crystal; theory; remark; adsorption energy from the free atom (negative if bound) [eV]
lone tungsten adatom on a pseudomorphic Ru monolayer film on Ir(111); RPBE; "the same calculation in r2SCAN+rVV10 missed its lab check on metal adatoms; the added element's arrangement is assumed"; -6.817
isolated Al adatom on Ag(111) under 3% biaxial compressive strain; RPBE; the same calculation in r2SCAN+rVV10 missed its lab check on metal adatoms; -1.991
gallium adatom on platinum (100); GGA-PBEsol; the same calculation in r2SCAN+rVV10 missed its lab check on metal adatoms; -5.366
single-atom Pb on monolayer h-BN; rev-vdW-DF2; the same calculation in r2SCAN+rVV10 missed its lab check on metal adatoms; -0.489